First-principles data

crystal  space group  system  method  remark  result  expt.
Ga$_{2}$In$_{3}$PSb$_{4}$  #44  Sn incorporated on the Sb sublattice (site 1 of 4), 1 in 12  WC  -  electronic density of states near the Fermi level (within about 0.4 eV) 0.194 states/eV per atom  -
LaCr2Si2C  P4/mmm  -  TASK  -  electronic density of states near the Fermi level (within about 0.4 eV) 0.629 states/eV per atom  -
CuPt$_{3}$Ca$_{2}$  #166  neutral Cu-site vacancy, 24-atom cell  DFT-r2SCAN  -  electronic density of states near the Fermi level (within about 0.4 eV) 0.475 states/eV per atom  -
BiFe$_{2}$Ba$_{3}$O$_{9}$  #164  neutral Ba-site vacancy (site 1 of 2), 30-atom cell  DFT-HSE06  -  electronic density of states near the Fermi level (within about 0.4 eV) 0.163 states/eV per atom; spin polarization P close to the Fermi level -7.41 %; total magnetic moment per cell 13.92 μB; largest local spin magnetic moment μ$_{spin}$ 3.470 μB  -
Y4Ni2InSn4  P-1  neutral Y vacancy (16-fold site), 33-atom cell  SOGGA11  -  electronic density of states near the Fermi level (within about 0.4 eV) 0.535 states/eV per atom  -
Zr6CrN7  R-3m  neutral Zr vacancy (site 2 of 3), 42-atom cell  DFT-PBEsol  doubtful: it relaxed to a cell whose proportions differ from the given one's by over 8%  electronic density of states near the Fermi level (within about 0.4 eV) 0.273 states/eV per atom; spin polarization P close to the Fermi level -15.22 %; total magnetic moment per cell 5.902 μB; largest local spin magnetic moment μ$_{spin}$ 1.884 μB  -
Sn$_{2}$Ni  #225  neutral H at an interstitial site, 24-atom cell  OFR2  -  electronic density of states near the Fermi level (within about 0.4 eV) 0.375 states/eV per atom  -
AlZrSr$_{2}$O$_{6}$  #139  N incorporated on the O sublattice, 1 in 18  DFT-PBEsol  -  electronic density of states near the Fermi level (within about 0.4 eV) 0.491 states/eV per atom  -
Al$_{3}$AgTi$_{2}$  #156  -  DFT-PBEsol  -  electronic density of states near the Fermi level (within about 0.4 eV) 0.706 states/eV per atom  -
Pd$_{3}$PtTe$_{8}$  #164  S incorporated on the Te sublattice (site 4 of 4), 4.17% S  DFT-r2SCAN  -  electronic density of states near the Fermi level (within about 0.4 eV) 0.422 states/eV per atom  -
Mn$_{4}$Sc$_{4}$Si$_{3}$Ge  #6  -  DFT-r2SCAN  -  electronic density of states near the Fermi level (within about 0.4 eV) 0.700 states/eV per atom; spin polarization P close to the Fermi level -25.77 %; largest local spin magnetic moment μ$_{spin}$ 3.713 μB; mixing energy relative to ScMnSi and ScMnGe in the Pnma structure 0.575 meV atom⁻¹  -
Ag$_{3}$MgCa$_{4}$Sr$_{4}$  #1  -  vdW-DF-cx  -  electronic density of states near the Fermi level (within about 0.4 eV) 0.829 states/eV per atom  -
HfTiCN  #25  Bi incorporated on the Ti sublattice (next to 2 C and 4 N), 1 in 8  r²SCAN+SOC  -  electronic density of states near the Fermi level (within about 0.4 eV) 0.243 states/eV per atom  -
W4C3  R-3m  -  DFT-PBEsol  -  electronic density of states near the Fermi level (within about 0.4 eV) 0.505 states/eV per atom  -
Mo$_{2}$Ti$_{3}$Si$_{3}$  #38  -  DFT-r2SCAN  -  electronic density of states near the Fermi level (within about 0.4 eV) 0.690 states/eV per atom  -
CuPd$_{14}$Ta  #123  -  r²SCAN+SOC  -  electronic density of states near the Fermi level (within about 0.4 eV) 0.945 states/eV per atom  -
perovskite CrCaO$_{3}$  -  -  DFT-PBEsol  not the ground state  electronic density of states near the Fermi level (within about 0.4 eV) 0.526 states/eV per atom; spin polarization P close to the Fermi level 92.37 %; largest local spin magnetic moment μ$_{spin}$ 1.678 μB  ordered moment = 1.09 μB (orthorhombic perovskite, for Cr)
Ti$_{3}$Te$_{5}$  #2  -  r²SCAN+SOC  -  electronic density of states near the Fermi level (within about 0.4 eV) 0.681 states/eV per atom  -
Cu$_{4}$AuPd$_{5}$  #38  -  r²SCAN+D3(BJ)  -  electronic density of states near the Fermi level (within about 0.4 eV) 0.763 states/eV per atom  -
Ti$_{2}$PBi  #194  -  DFT-HSE06  -  electronic density of states near the Fermi level (within about 0.4 eV) 0.351 states/eV per atom  -
ZnPt$_{9}$Fe$_{2}$  #123  neutral Pt-site vacancy (site 1 of 4), 48-atom cell  r²SCAN+rVV10  -  electronic density of states near the Fermi level (within about 0.4 eV) 0.678 states/eV per atom; spin polarization P close to the Fermi level -5.93 %; total magnetic moment per cell 37.46 μB; largest local spin magnetic moment μ$_{spin}$ 3.581 μB  -
β1-AlCu$_{3}$  -  Pd incorporated on the Al sublattice, 25% Pd  DFT-PBEsol  -  electronic density of states near the Fermi level (within about 0.4 eV) 0.313 states/eV per atom  -
VTi$_{3}$C$_{2}$N$_{2}$  #123  W incorporated on the vanadium sublattice, 1 in 4  SG4  -  electronic density of states near the Fermi level (within about 0.4 eV) 0.426 states/eV per atom  -
InLa$_{5}$Te$_{4}$  #87  -  rVV10  -  electronic density of states near the Fermi level (within about 0.4 eV) 0.586 states/eV per atom  -